## indium zinc oxide (amorphous, 5 In per 1 Zn), O atom (bonded to 2 In and 1 Zn; to 3 In and 1 Zn without the defect; 3.38 Å from the defect) at an O vacancy (charge 0; the missing O was bonded to 4 In; nearest metals In at 2.0 Å, In at 2.1 Å, In at 2.3 Å, In at 2.4 Å and In at 3.5 Å)
r²SCAN results
remark: such values missed their lab check; a learned potential made the glass; it may ionize in a larger cell
NQCC C_Q for ¹⁷O: 4.07 MHz
asymmetry parameter η of the electric field gradient tensor: 0.36

## 2H-MoS2:V (P63/mmc, [V] = 7.7×10²⁰ cm⁻³, 4.17% of Mo sites), bulk layered crystal, periodic array of neutral dopants, at the undoped r2SCAN+rVV10 lattice, no spin-orbit coupling
HSE06 on r²SCAN+rVV10 geometries results
remark: this method missed its lab check
calculated band gap change of the undoped host at the same hole concentration in a jellium background: -0.056 eV
optical effective mass of the undoped host with the same number of holes in a jellium background: 0.774 m_0
unscreened intraband plasma energy ħω_p of the undoped host cell charged with an equal number of holes in jellium: 1.17 eV

## free-standing (101) slab of polar orthorhombic (Pca21) Hf0.5Zr0.5O2 with 8 cation layers, polar axis c, Hf and Zr in alternate planes, with 3 H2O taken up on each face per 37 Å² cell
LDA on r²SCAN+rVV10 geometries results
remark: not checked against measurements
energy of the uncleaved crystal above the bulk monoclinic phase (space group P21/c): 43.3 meV per cation

## ZrF4 in the amorphous phase, reaction Zr* + 4 F* + 4 HCl(g) → Zr vacancy + ZrCl4(g) + 4 HF(g) at a top Zr atom (originally bonded to 6 F), 1.39 nm² cell
RPBE//r²SCAN+rVV10 results
remark: r2SCAN+rVV10 missed its lab check on which materials etch; one site of one small amorphous model
overall reaction energy, normalized per atom removed: 2.30 eV

## amorphous In-Ga-Zn oxide (In:Ga:Zn = 1:1:2), In atom (with a share of the trapped electrons; neighbours O at 2.16, 2.19, 2.30, 2.56 and 2.57 Å; nearest metal Zn at 2.77 Å; 2.01 Å from the defect) at an O vacancy (charge 0; the missing O was bonded to 2 In and 2 Zn; nearest metals Zn at 1.7 Å, In at 2.0 Å, In at 2.1 Å, Zn at 2.4 Å and In at 3.2 Å)
LAK on r²SCAN geometries results
remark: such values missed their lab check, which had only other elements; a learned potential made the glass
C_Q(¹¹⁵In): -306 MHz
asymmetry parameter η of the electric field gradient tensor: 0.55

## In-doped W(110) with 0.25 ML In substituted in the surface layer
RPBE results
remark: the added element's arrangement is assumed
work function φ: 4.39 eV

## a free-standing (-111) film of 5 cation layers cut from monoclinic (P21/c) ZrO2, with 1 × (O added as a peroxide) on each face per 44 Å² cell
r²SCAN+rVV10 results
remark: the same calculation in HSE06 missed its lab check; the k-mesh can miss a band edge
ionisation potential from the bulk valence band maximum averaged over the two faces: 7.37 eV

## cubic TaC (tantalum(IV) carbide) [Fm-3m, no. 225], vacancies created by randomly removing C atoms, 2.9 per 100 lattice sites, or 6% of the C sites, atoms at rest, averaged over directions
LDA + Kubo-Greenwood on PBEsol geometries results
remark: not checked against measurements
residual resistivity ρ0: 42.7 μΩ-cm
residual electrical resistivity normalized by defect concentration: 15 μΩ cm per % of sites

## pair of neutral Ni and Sn atoms in vacuum, lowest electronic state found, spin-unrestricted
scalar-relativistic MP2 results
remark: unlike r2SCAN's
net unpaired electron count at an internuclear distance of 1.4 Å: 0.00

## c-diindium trioxide, In-site Al, S6-symmetric In site, charge +2
PBEsol results
distance between Al and its nearest O neighbour: 1.85 Å
d(Al–O) for the 2nd closest O atom: 1.86 Å
Al–O distance (3rd nearest O atom): 1.89 Å
distance between Al and its 4th closest O neighbour: 2.00 Å
distance between Al and its 5th closest O neighbour: 2.03 Å
distance between Al and its 6th closest O neighbour: 2.07 Å

## bare (0001)-oriented β-Si3N4 surface, band of the C-H stretch of CH3 bonded to C (the highest in wavenumber of 3 such; one mode per cell) at the reacting site after the step Hf(NEtMe)4 → Hf(NEtMe)3* + NEtMe*, 1.5 nm² cell
r²SCAN+rVV10 results
remark: the product may have lower forms
mean bond length ⟨r⟩ of the stretching bonds: 1.090 Å
bond-parallel Cartesian force constant k∥ between the two bonded atoms: 31.2 eV/Å²

## cubic CoAl (cobalt monoaluminide) [Pm-3m, no. 221], sulfur trapped by the aluminum vacancy, S next to 8 Co and 6 Al
RPBE on rescaled r²SCAN geometries results
remark: not checked against measurements; run without spin, though r2SCAN would give the crystal moments; the small cell strains the interstitial, raising its energy
binding energy Eb between the vacancy and the S interstitial (zero-point vibrations omitted, positive if binding is favourable): 4.96 eV
zero-point-corrected vacancy binding energy E_bind of interstitial S (ZPE from r2SCAN, positive when binding is favorable): 5.01 eV